Computed values

r2SCAN meta-GGA run on B₂Na₄O₅ (C2/c, monoclinic) finished: density = 2.61 g/cm³, energy above competing phases = -14 meV/atom, cohesive energy = 5.07 eV/atom
r²SCAN+rVV10 run on As₂BaBe (I4/mmm, tetragonal) finished: density = 5.46 g/cm³, energy above competing phases = 54 meV/atom, cohesive energy = 3.87 eV/atom, states at Fermi level = 0.08 per eV per atom
r2SCAN meta-GGA run on AlBe₂La (R3m, rhombohedral) finished: density = 4.15 g/cm³, energy above competing phases = 178 meV/atom, cohesive energy = 3.90 eV/atom, states at Fermi level = 0.46 per eV per atom
r²SCAN+rVV10 run on O₁₉P₈ (Pm, monoclinic) finished: density = 2.94 g/cm³, energy above competing phases = 7 meV/atom, cohesive energy = 5.18 eV/atom